Calculated properties

Task: estimate the MACE-MPA-0 (machine-learned potential) result for ruthenium replacing iron (13-fold site) in Fe4Co2SnSi (P-4m2, tetragonal) (1 in 16).
Answer: ΔE_sub -0.05 eV

Q: What does PBEsol give for germanium replacing arsenic in Cu9SbAs2S12 (I-42m, tetragonal) (1 in 4) (remark: doubtful: it relaxed to a cell whose proportions differ from the given one's by over 8%)?
A: The ΔE_sub is -1.18 eV.

Task: estimate the PBEsol result for P substituting for O (4-fold site) in Ca2SnO4 (Pbam) (1 in 16).
Answer: ΔE_sub 6.11 eV

Q: What does HSE06 give for carbon replacing nitrogen (site 4 of 4) in Mo7RuN8 (P3m1, trigonal) (1 in 16) (remark: doubtful: it includes the strain energy of another functional's geometry)?
A: The ΔE_sub is 0.97 eV.

Task: estimate the r2SCAN+SOC result for Pd substituting for Au in Au3Cu2Zn3 (P-62m) (1 in 9).
Answer: ΔE_sub -0.56 eV

Task: estimate the TM result for germanium replacing aluminum in Ga2AlAsSe3 (Cm, monoclinic) (1 in 6) (remark: doubtful: it includes the strain energy of another functional's geometry).
Answer: ΔE_sub 2.05 eV

Task: estimate the mBEEF result for O substituting for N in Li7AuN2 (Cmmm) (1 in 12) (remark: doubtful: it includes the strain energy of another functional's geometry).
Answer: ΔE_sub -4.43 eV

Task: estimate the PET-OMat-S (machine-learned potential) result for Mo substituting for Ta in TaRh (P4/nmm) (1 in 16).
Answer: ΔE_sub 0.74 eV

Task: estimate the HSE06 result for yttrium replacing strontium in RaSrBr4 (R-3m, rhombohedral) (1 in 4) (remark: doubtful: it includes the strain energy of another functional's geometry).
Answer: ΔE_sub 2.65 eV

Task: estimate the PET-OMat-S+D3(BJ) (machine-learned potential) result for germanium replacing gallium in rhombohedral lanthanum gallate (1 in 6).
Answer: ΔE_sub 1.26 eV

Q: What does PBEsol give for Sb substituting for Sn in Zr5Sn3C (P63/mcm) (1 in 12)?
A: The ΔE_sub is -0.42 eV.

Q: What does PET-OMat-S (machine-learned potential) give for antimony replacing tantalum in TaSi4C5 (P3m1, trigonal) (1 in 4)?
A: The ΔE_sub is 3.14 eV.

Task: estimate the r2SCAN result for aluminum replacing indium in TiAuIn2 (P4/mmm, tetragonal) (1 in 16).
Answer: ΔE_sub -0.30 eV

Q: What does r2SCAN-L give for vanadium replacing titanium (12-fold site) in Ti6MnP2 (P31m, trigonal) (1 in 18) (remark: doubtful: it includes the strain energy of another functional's geometry)?
A: The ΔE_sub is 0.00 eV.

Task: estimate the PBEsol result for gallium replacing silicon (site 2 of 3) in V3CoNi2Si3 (P3m1, trigonal) (1 in 12) (remark: doubtful: the cells may be in different spin or electronic states, so their differences needn't come from the stated change).
Answer: ΔE_sub 0.52 eV

Q: What does LDA give for tantalum replacing hafnium (site 2 of 2) in Hf4ZrS10 (P-3m1, trigonal) (1 in 12) (remark: doubtful: it includes the strain energy of another functional's geometry)?
A: The ΔE_sub is 1.97 eV.

Q: What does PBEsol give for titanium replacing gallium in tetragonal silver gallium sulfide (1 in 8)?
A: The ΔE_sub is -0.74 eV.

Q: What does r2SCAN+rVV10 give for manganese replacing copper in Pt4Cu2Al9 (P-1, triclinic) (1 in 4)?
A: The ΔE_sub is 0.33 eV.

Q: What does PET-MAD-S 1.6 (machine-learned potential) give for bismuth replacing tin in HfTaSn2S8 (C2/m, monoclinic) (1 in 4) (remark: doubtful: it includes the strain energy of another functional's geometry)?
A: The ΔE_sub is 1.46 eV.

Task: estimate the r2SCAN result for chlorine replacing boron in hexagonal titanium diboride (1 in 16).
Answer: ΔE_sub 8.70 eV

Q: What does r2SCAN+rVV10 give for Pt substituting for Ge in α-quartz GeO2 (P3121) (1 in 9) (remark: doubtful: it includes the strain energy of another functional's geometry)?
A: The ΔE_sub is 6.74 eV.

Task: estimate the PBEsol result for gold replacing platinum (site 1 of 3) in Yb3Pt4 (R-3, rhombohedral) (1 in 16).
Answer: ΔE_sub 0.27 eV

Q: What does PET-OMAD-S (machine-learned potential) give for Rh substituting for Nb (12-fold site) in Nb5Se4 (I4/m) (1 in 15)?
A: The ΔE_sub is 0.51 eV.

Q: What does r2SCAN give for zirconium replacing scandium in Mg2ScTaO6 (R3, rhombohedral) (1 in 4) (remark: doubtful)?
A: The ΔE_sub is 2.15 eV.

Q: What does PET-MAD-S 1.6 (machine-learned potential) give for yttrium replacing zirconium (site 2 of 3) in Zr3TiSb2As2 (P3m1, trigonal) (1 in 12)?
A: The ΔE_sub is -0.67 eV.

Task: estimate the HSE06 result for Pb substituting for Ba in BaHgSnS4 (Ama2) (1 in 4).
Answer: ΔE_sub 4.28 eV

Task: estimate the r2SCAN result for Si substituting for Al (site 2 of 3) in In2GaAl3As6 (P1) (1 in 12) (remark: doubtful).
Answer: ΔE_sub 2.04 eV

Task: estimate the MACE-MPA-0 (machine-learned potential) result for rubidium replacing strontium (8-fold site) in beta-strontium orthosilicate (P21/c, monoclinic) (1 in 8).
Answer: ΔE_sub 4.25 eV

Task: estimate the r2SCAN result for strontium replacing yttrium in YRhH6 (R-3m, rhombohedral) (1 in 8).
Answer: ΔE_sub 1.86 eV

Task: estimate the r2SCAN result for V substituting for Sn in MgGa2SnN4 (I-42m) (1 in 4).
Answer: ΔE_sub -2.05 eV

Task: estimate the LDA result for calcium replacing iron (next to 4 Al and 4 Fe) in triiron aluminide (Fm-3m, cubic) (1 in 24) (remark: doubtful: it includes the strain energy of another functional's geometry).
Answer: ΔE_sub 3.26 eV

Q: What does HSE06 give for sulfur replacing fluorine (site 1 of 3) in BaBOF3 (P21/c, monoclinic) (1 in 24)?
A: The ΔE_sub is 6.03 eV.